DFT results

At the r²SCAN+rVV10 level, C2H3KS3 (P21/c, No. 14) shows a convex hull distance ΔE_hull of 99 meV atom⁻¹, an E_coh per atom of 3.91 eV per atom and a mass per unit volume of 1.72 g/cm3.
According to r²SCAN+rVV10, Yb3Cu2O4Br2 (I4/mmm, No. 139) has a mean Bader effective charge QB of Yb of 1.75 e, a mean Bader effective charge QB of Cu of 0.80 e, a mean Bader effective charge QB of O of -1.32 e and a mean Bader effective charge QB of Br of -0.77 e.
According to r²SCAN+U, RbCrAs2O7 (P-1, No. 2) has an arsenic 4p occupation number per atom of 1.2, an occupied As 4p band center relative to the valence band maximum of -5.41 eV, an oxygen 2p occupation number per atom of 5.0 and an occupied O 2p band center relative to the valence band maximum of -3.09 eV.
According to r²SCAN+U, K3Ba2PuO6 (C2/m, No. 12) has a convex hull distance ΔE_hull of 0.0 meV atom⁻¹ and a mass per unit volume of 5.28 g/cm3.